Computed values

CaMgPuN3 (P21/m) / r²SCAN / EFG V_zz (Ca) -2.51 ×10²¹ V/m² / η of the EFG at Ca 0.09 / magnitude of the Ca quadrupole coupling constant 2.48 MHz / highest Ca NQR frequency 0.531 MHz / EFG V_zz (Mg) 0.32 ×10²¹ V/m² / η of the EFG at Mg 0.95
Ba3MgNp2O9 (P-3m1) / r²SCAN / E(VB) − E(VB−1) in the spin channel of the valence-band maximum 0.27 eV
CdFeTeO6 (P42nm) / r2SCAN+U / abs(m_spin) on Fe (SOC) 3.91 μ_B
Cu3Co(OH)6Cl2 (P21) / r2SCAN+U shifted to the HSE06 gap / long-wavelength refractive index 1.82 / high-frequency relative permittivity 3.32 / n(589 nm) 1.87 / long-wavelength refractive-index anisotropy 0.081 / birefringence value (Δn) at λ = 589 nm 0.108 / reciprocal dispersive power 21
Hf5C4O (C2/m) / r²SCAN / 450 nm reflectance 31 % / 550 nm reflectance 29 % / 633 nm reflectance 32 % / 650 nm reflectance 33 %
Nb2FeRu5B2 (P4/mbm) / r²SCAN / mean Bader effective charge Q_B of Nb 1.39 e / mean Bader effective charge Q_B of Fe 0.48 e / mean Bader effective charge Q_B of Ru -0.54 e / mean Bader effective charge Q_B of B -0.29 e
Mg2CoTa2O8 (C2/c) / r2SCAN+U / G 70.0 GPa / E 183 GPa / transverse contraction ratio 0.31 / ρ 6.87 g/cc / bulk modulus 153 GPa / universal anisotropy index (5G_V/G_R + K_V/K_R − 6) 0.24
Ba3Pt7Au2 (R-3m) / r²SCAN / N(E_F) including spin-orbit coupling 0.54 per eV per atom
CrV3Sb2(PO4)6 (P1) / r2SCAN+U / enthalpy of formation -2.35 eV/atom
C16H17NO3S2 (P-1) / r2SCAN+rVV10 shifted to the HSE06 gap / refractive index at 589 nm for light polarized at 55° to b 1.72 / RI at 589 nm (26° from the c axis) 1.87 / principal refractive index at 589 nm (25° from a) 2.16
Ba2Pd6AlAs (R-3m) / r²SCAN / barium 5p occupation number per atom 6.0 / barycentre of the filled part of the Ba 5p band referenced to the Fermi energy -13.43 eV / palladium 4d occupation number per atom 9.5 / barycentre of the filled part of the Pd 4d band referenced to the Fermi energy -2.49 eV / aluminum 3p occupation number per atom 2.2 / barycentre of the filled part of the Al 3p band referenced to the Fermi energy -2.40 eV
Ir2Zn3Al8 (Cmmm) / r²SCAN / position of the reflectivity dip 610 nm / reflectivity at the dip wavelength 48 %
Sr3Cr2HfO9 (C2) / r2SCAN+U / bulk modulus K 178 GPa
Ba4GeP (P4/mmm) / r²SCAN / volume scaling exponent of the magnetic moment 0.21 / bulk modulus 27.0 GPa
Ag3SiTe4 (I-42m) / r2SCAN+rVV10 / bulk modulus K 50 GPa
K2CaEuSb2 (P-4m2) / r2SCAN+rVV10 / shortest Ca–Sb bond length 3.19 angstrom / shortest Eu–Sb bond length 3.19 angstrom / shortest K–Sb bond length 3.50 angstrom